Computed values

With r²SCAN+rVV10, we obtain for the band of the C-C stretch of CH3 bonded to C (the lower in wavenumber of 2 such; 2 modes per cell) at the reacting site after the step O-H* + SiMe3(NEt2) → O-SiMe2(NEt2)* + CH4 on amorphous SiO2 surface model (OH coverage = 4.1 nm⁻²) (1.5 nm² per periodic cell) (remark: such values missed their lab check in r2SCAN+rVV10; one small patch, and a learned potential made the glass; the product may have lower forms) a minimum harmonic wavenumber among the band's modes of 890 cm⁻¹ and a ν̃_harm of the band's highest-wavenumber component of 908 cm⁻¹.